C5H10N2NiO8 (P-1) (at 2 GPa) was studied in HSE06, where its calculated band gap equals 4.58 eV.
Within HSE06, Na2ScSbSe4 (P2/m) is found to have a calculated band gap of 1.81 eV.
ZrSeTe (I212121) (+1% uniaxial strain along [010], other dimensions held) was studied in HSE06, where its calculated band gap equals 1.76 eV.
NiCu4 (P42/m) (at 12 GPa) was studied in SCAN, where its calculated band gap equals 0.00 eV. Experimentally, Cu0.8Ni0.2 (alloy) at ambient pressure has a band gap of 0 eV (metallic, no gap).